DFT results

ordered Sn$_{1.5}$Si$_{2.5}$GeC$_{3}$ (space group P3m1, trigonal)
functional: rev-vdW-DF2
density of states within about 0.4 eV of the Fermi energy: 0.159 states/eV per atom

RuIrNi3Al5 (space group P-1), P-1 order with 33% unlike pairs
functional: HSE06 hybrid DFT
density of states within about 0.4 eV of the Fermi energy: 0.357 states/eV per atom

Pt$_{2}$La$_{3}$O$_{7}$ (space group I4/mmm, tetragonal), fixed La$_{3}$Ni$_{2}$O$_{7}$ cell
functional: r2SCAN-L
density of states within about 0.4 eV of the Fermi energy: 0.138 states/eV per atom

NiNa$_{3}$O$_{2}$ (space group P4$_{2}$/mnm, tetragonal), FM spin arrangement
functional: WC
remark: doubtful: the average over energy may be far from the value at the Fermi level itself, and can even change the other way
density of states within about 0.4 eV of the Fermi energy: 0.463 states/eV per atom

Co (cobalt) (space group P4$_{1}$32, cubic), -3.6% equibiaxial strain in (001)
functional: r2SCAN meta-GGA
density of states within about 0.4 eV of the Fermi energy: 0.852 states/eV per atom
spin polarization P close to the Fermi level: -71.89 %
highest spin magnetic moment among all atomic sites: 1.841 μ_B
measured: unstrained Co (phase not stated): ordered moment = 1.71 μB (for Co, spin moment, 3d plus 4s, neutron diffraction)

Pb$_{8}$AgCuAu$_{2}$Ni$_{4}$ (space group C2/m, monoclinic), at a pressure of 2 GPa
functional: r2SCAN meta-GGA
density of states within about 0.4 eV of the Fermi energy: 0.522 states/eV per atom

CaGeTe$_{2}$O$_{8}$ (space group R$\bar{3}$m, rhombohedral)
functional: SCAN
density of states within about 0.4 eV of the Fermi energy: 0.214 states/eV per atom

NiLiRb$_{2}$F$_{6}$ (space group Fm$\bar{3}$m, cubic), FM spin arrangement
functional: AM05
density of states within about 0.4 eV of the Fermi energy: 0.316 states/eV per atom
spin polarization P close to the Fermi level: 67.04 %
highest spin magnetic moment among all atomic sites: 0.779 μ_B

VTa$_{2}$HfO$_{8}$ (space group C222, orthorhombic), at a pressure of 3 GPa
functional: DFT (PBEsol)
density of states within about 0.4 eV of the Fermi energy: 0.355 states/eV per atom
spin polarization P close to the Fermi level: 82.14 %
highest spin magnetic moment among all atomic sites: 2.148 μ_B

Mo$_{14}$NbCu (space group Cmmm, orthorhombic)
functional: DFT-LDA
density of states within about 0.4 eV of the Fermi energy: 0.696 states/eV per atom

Mo$_{6}$Ta$_{5}$Nb (space group Immm, orthorhombic), at a pressure of 9 GPa
functional: DFT (PBEsol)
density of states within about 0.4 eV of the Fermi energy: 0.660 states/eV per atom

Sc8C4S2TeSe (space group Imm2)
functional: HISS
density of states within about 0.4 eV of the Fermi energy: 0.082 states/eV per atom

ordered TaRhAs$_{0.75}$P$_{0.25}$ (space group Pm, monoclinic)
functional: HSE06 hybrid DFT
density of states within about 0.4 eV of the Fermi energy: 0.383 states/eV per atom

CrFrF$_{6}$ (space group R$\bar{3}$m, rhombohedral), alternating spin-up and spin-down (10$\bar{1}$0) planes
functional: r2SCAN meta-GGA
remark: doubtful: the average over energy may be far from the value at the Fermi level itself, and can even change the other way
density of states within about 0.4 eV of the Fermi energy: 0.524 states/eV per atom

MgCu2O3 (space group Pmmn), -0.5% uniaxial strain along [100]
functional: DFT (PBEsol)
remark: doubtful: the average over energy may be far from the value at the Fermi level itself, and can even change the other way
density of states within about 0.4 eV of the Fermi energy: 0.356 states/eV per atom

Hf3Cr2In3 (space group Immm), spins alternating (010) planes
functional: r2SCAN meta-GGA
density of states within about 0.4 eV of the Fermi energy: 0.578 states/eV per atom
highest spin magnetic moment among all atomic sites: 3.447 μ_B

Pt$_{8}$Sc$_{2}$P (space group P4/mmm, tetragonal)
functional: TPSS
density of states within about 0.4 eV of the Fermi energy: 0.386 states/eV per atom

PbAs (space group C2/m, monoclinic), [001] axis strained by -4.5%, remaining dimensions unchanged
functional: optB88-vdW
density of states within about 0.4 eV of the Fermi energy: 0.202 states/eV per atom

Ti$_{2}$LuMg$_{3}$N$_{3}$O$_{3}$ (space group C2/m, monoclinic)
functional: AM05
density of states within about 0.4 eV of the Fermi energy: 0.289 states/eV per atom

SiCoGe (space group Pnma), +2% uniaxial strain along [010], other dimensions held
functional: DFT (PBEsol)
density of states within about 0.4 eV of the Fermi energy: 0.608 states/eV per atom
strain energy E$_{s}$: 3.829 meV per atom
uniaxial stress (+ tensile, − compressive): 4.391 GPa

IrMo (space group Pmma, orthorhombic)
functional: r2SCAN meta-GGA
density of states within about 0.4 eV of the Fermi energy: 0.621 states/eV per atom

Ni$_{3}$CoCaO$_{8}$ (space group R$\bar{3}$m, rhombohedral)
functional: r2SCAN meta-GGA
density of states within about 0.4 eV of the Fermi energy: 0.381 states/eV per atom
spin polarization P close to the Fermi level: 90.28 %
highest spin magnetic moment among all atomic sites: 0.357 μ_B

Ni$_{8}$RhV$_{2}$ (space group C2/m, monoclinic)
functional: HSE06 hybrid DFT
density of states within about 0.4 eV of the Fermi energy: 0.693 states/eV per atom

Mo$_{4}$VS$_{4}$Se$_{6}$ (space group P3m1, trigonal), fixed VSn$_{4}$S$_{4}$Se$_{6}$ cell
functional: rev-vdW-DF2
density of states within about 0.4 eV of the Fermi energy: 0.970 states/eV per atom
spin polarization P close to the Fermi level: 31.88 %
highest spin magnetic moment among all atomic sites: 1.706 μ_B

Ga$_{2}$ZnCuRh$_{4}$ (space group I4mm, tetragonal)
functional: vdW-DF-cx
density of states within about 0.4 eV of the Fermi energy: 0.621 states/eV per atom

Al$_{8}$PtCoMo$_{2}$ (space group R3, rhombohedral), -4.5% equibiaxial strain in (10$\bar{1}$0)
functional: MVS
density of states within about 0.4 eV of the Fermi energy: 0.345 states/eV per atom

Zr6CN5 (space group C2/m), +2% uniaxial strain along [010]
functional: DFT (PBEsol)
density of states within about 0.4 eV of the Fermi energy: 0.287 states/eV per atom
strain energy E$_{s}$: 5.628 meV per atom
uniaxial stress (+ tensile, − compressive): 7.549 GPa

hexagonal Laves phase Os$_{2}$Y, +3.6% biaxial strain in (0001), no Poisson relaxation
functional: r2SCAN meta-GGA
density of states within about 0.4 eV of the Fermi energy: 0.991 states/eV per atom
strain energy E$_{s}$: 66.28 meV per atom
mean in-plane stress σ$_{∥}$ (positive = tensile): 14.89 GPa

HfZrTi2Nb4Ge4 (space group Amm2)
functional: DFT-LDA
density of states within about 0.4 eV of the Fermi energy: 0.574 states/eV per atom

Ni$_{2}$CuTi$_{5}$ (space group P4$_{2}$/mmc, tetragonal)
functional: HSE06 hybrid DFT
density of states within about 0.4 eV of the Fermi energy: 1.108 states/eV per atom

Ge$_{13}$C (space group I$\bar{4}$m2, tetragonal)
functional: DFT-LDA
density of states within about 0.4 eV of the Fermi energy: 0.091 states/eV per atom

Ir$_{3}$TaO$_{8}$ (space group R$\bar{3}$, rhombohedral)
functional: r2SCAN meta-GGA
density of states within about 0.4 eV of the Fermi energy: 0.398 states/eV per atom